Computed values

r2SCAN meta-GGA gives Ta3MoRh2Co2 in Fmm2 a N(E) within ~0.4 eV of E<sub>F</sub> of 0.783 states/eV per atom, a largest normal-mode wavenumber at the simulation cell's Brillouin-zone center of 246.3 cm-1 and an excess enthalpy over a mechanical mixture of Pmmm Mo<sub>2</sub>RhCo and Pmmm Ta<sub>2</sub>RhCo of -12.2 meV per atom.
r2SCAN meta-GGA gives the (010) surface of WPt2 in Immm (9.9 Å film) a WF of 5.09 eV.
r2SCAN meta-GGA gives the (100) surface of SrMgTiPt2 in I-4m2 (6.4 Å film) a WF of 3.45 eV.
HSE06 hybrid DFT predicts that Pd<sub>Ge</sub><sup>0</sup> in orthorhombic Pd<sub>4</sub>Ge in Cmmm (30-atom cell, Ge-rich) (remark: doubtful: it includes the strain energy of another functional's geometry) has a defect formation enthalpy ΔH<sub>f</sub> of 4.20 eV.
WC predicts that a (010)-oriented surface of monoclinic IrPtGe<sub>2</sub> in P2<sub>1</sub>/m (5.5 Å film) (remark: doubtful: it includes the strain energy of another functional's geometry) has a surface energy γ of 1.71 J m-2.
r²SCAN+D3(BJ) predicts that AsP3Te6 in Cm has an atomic volume of 27.0 Å^3/atom.
r2SCAN meta-GGA predicts that monoclinic Ba<sub>3</sub>PdPt<sub>2</sub>Mn<sub>3</sub>Ga<sub>3</sub> in Cm has a magnetic moment per atom of 1.00 Bohr magnetons per atom.
r²SCAN+SOC gives the (11-20) surface of ZnWN2 in P63/mmc (5.8 Å film) a computed bandgap of 0.22 eV.
MACE-MPA-0+D3(BJ) (machine-learned potential) predicts that Sn<sub>As</sub> in monoclinic BaZrAs<sub>2</sub>O<sub>8</sub> in C2/m (1 in 8) has a substitution energy E<sub>sub</sub> of 1.26 eV.
r2SCAN meta-GGA predicts that the (100) surface of Zr3SnN in Cmcm (3.4 Å film) has a WF of 3.44 eV.
HISS predicts that a (110)-oriented surface of tetragonal NbW<sub>5</sub>Mo<sub>4</sub> in P4/mmm (8.9 Å film) (remark: doubtful) has a N(E) within ~0.2 eV of E<sub>F</sub> of 0.544 states/eV per atom.
HSE06 hybrid DFT gives the (11-20) surface of WMoGe2 in P-6m2 (9.5 Å film) a N(E) within ~0.2 eV of E<sub>F</sub> of 0.345 states/eV per atom.
MS0 predicts that the (11-20) surface of Mg3Hf2 in R-3m (7.9 Å film) (remark: doubtful) has a N(E) within ~0.2 eV of E<sub>F</sub> of 0.873 states/eV per atom.
DFT-LDA predicts that trigonal Mg<sub>3</sub>CuAl<sub>3</sub>Ge<sub>2</sub> in P31m has a N(E) within ~0.4 eV of E<sub>F</sub> of 0.272 states/eV per atom.
r2SCAN meta-GGA predicts that the (11-20) surface of C40 NbSi2 in P6422 (6.4 Å film) has an average nearest-neighbor distance of 2.540 Å, a distance between the top and bottom atomic planes of the slab of 4.765 Å and a min. internuclear distance of 2.504 Å.
MACE-MPA-0 (machine-learned potential) gives tetragonal V<sub>4</sub>FeS<sub>4</sub> in I4/m a θ<sub>D</sub>^el of 419.2 K.
HSE06 hybrid DFT predicts that a (110)-oriented surface of tetragonal ZrTi<sub>2</sub>C<sub>3</sub> in I4/mmm (8.9 Å film) has a WF of 4.22 eV.
DFT-LDA gives monoclinic Nb<sub>2</sub>Mo<sub>8</sub>CuPtAl<sub>4</sub> in Cm (remark: doubtful: it includes the strain energy of another functional's geometry) an enthalpy of formation of -0.14 eV atom⁻¹.
HSE06 hybrid DFT predicts that a (100)-oriented surface of orthorhombic SrGeOSe<sub>2</sub> in P2<sub>1</sub>2<sub>1</sub>2<sub>1</sub> (4.6 Å film) has an electron affinity (EA) of 2.78 eV.
DFT (PBEsol) gives Pt2Ni in I4/mmm an a-axis lattice constant of 2.718 Å, a c-axis length of 11.02 Å, a mass density of 18.32 g/cm3, an average nearest-neighbor distance of 2.588 Å and a min. internuclear distance of 2.588 Å.
DFT (PBEsol) predicts that a neutral Ca-on-In antisite in Ca2OsInO6 in P21/c (40-atom cell) (remark: not the ground state) has a net μ<sub>spin</sub> per cell of 11 μ_B and a largest atomic spin magnetic moment of 1.374 μ_B.
DFT (PBEsol) gives Re<sub>Nb</sub> in trigonal Ba<sub>3</sub>SrNb<sub>2</sub>O<sub>9</sub> in P-3m1 (16.7% Re) (remark: doubtful: differences from other cells or methods may come from unequal k-meshes, smearings or other settings) a largest atomic spin magnetic moment of 0.826 μ_B.
rVV10 predicts that a (101)-oriented surface of tetragonal ThFe<sub>2</sub>Ge<sub>2</sub> in I4/mmm (11.3 Å film) has a magnetic moment per atom of 0.66 Bohr magnetons per atom.
PET-OMat-S (machine-learned potential) predicts that orthorhombic TaPt in Pmma has a bulk elastic modulus of 234 GPa.
MACE-MPA-0 (machine-learned potential) predicts that Fe<sub>Al</sub><sup>0</sup> (site 3 of 3) in tetragonal FeIr<sub>4</sub>Al<sub>3</sub> in P4/mmm (32-atom cell, from the pure elements) has a defect formation enthalpy ΔH<sub>f</sub> of 1.99 eV.
DFT (PBEsol) gives a (11-20)-oriented surface of trigonal Ir<sub>2</sub>InO<sub>6</sub> in P-31m (10.2 Å film) (remark: doubtful: the cells may differ in a second way, such as a distortion that only some of them made, so their differences needn't come from the stated change) a magnetic moment per atom of 0.00 Bohr magnetons per atom.
HSE06 hybrid DFT gives P<sub>N</sub><sup>0</sup> in tetragonal B<sub>2</sub>NP in P-4m2 (64-atom cell) a mean radial shift ⟨Δr⟩ of the defect's first neighbours (negative if inward) of 0.235 Å and a maximum host-atom displacement Δr<sub>max</sub> of 0.283 Å.
r2SCAN meta-GGA predicts that Te<sub>i</sub><sup>0</sup> in monoclinic SnGe<sub>5</sub>Te<sub>6</sub> in Pm (24-atom cell, from the pure elements) has a defect formation enthalpy ΔH<sub>f</sub> of 2.37 eV.
r2SCAN meta-GGA predicts that Se<sub>P</sub><sup>0</sup> (site 1 of 2) in monoclinic La<sub>4</sub>SbP<sub>2</sub>Se in P2/m (32-atom cell) has a N(E) within ~0.4 eV of E<sub>F</sub> of 0.331 states/eV per atom.
r²SCAN+rVV10 gives Y₂STeSe in Cm, No. 8 (remark: doubtful) an electron effective mass of 0.64 m₀.
MS-B86bl gives orthorhombic PdPtNi<sub>6</sub>B<sub>4</sub> in Amm2 (remark: doubtful: it includes the strain energy of another functional's geometry) an enthalpy of formation of -0.21 eV atom⁻¹.
HSE06 hybrid DFT gives As<sub>Ir</sub><sup>0</sup> in rhombohedral LaIrAs<sub>2</sub> in R-3m (32-atom cell) a computed highest occupied to lowest unoccupied eigenvalue gap of 0.056 eV.